First-principles data

glassy InGaZnO$_4$, 13 non-hydroxyl O atoms (those within 4 Å of the defect) at interstitial H (charge -1; as a hydroxyl; nearest metals Zn at 2.3 Å, Ga at 2.4 Å, Zn at 2.6 Å, Ga at 2.7 Å and Zn at 2.7 Å) by r2SCAN (remark: not checked against measurements; a learned potential made the glass; the structure isn't a minimum in HSE06; it may ionize in a larger cell; metals trap two of the electrons, and in HSE06 such forms are almost never as stable as charge +1; includes a lasting rearrangement of the glass; without the cell's charged background, about 0.2 eV higher per unit of positive charge) -> initial-state ⟨E$_B$(defect) − E$_B$(no defect)⟩ for the O 1s level of the same atoms -0.06 eV
amorphous In-Ga-Zn oxide (In:Ga:Zn = 2:1:1), 13 non-hydroxyl O atoms (those within 4 Å of the defect) at interstitial H (charge +1; as a hydroxyl; nearest metals Zn at 2.2 Å, Ga at 2.4 Å, Zn at 2.4 Å, In at 2.6 Å and In at 2.8 Å) by r2SCAN (remark: not checked against measurements; a learned potential made the glass; without the cell's charged background, about 0.2 eV higher per unit of positive charge) -> initial-state ⟨E$_B$(defect) − E$_B$(no defect)⟩ for the O 1s level of the same atoms 0.14 eV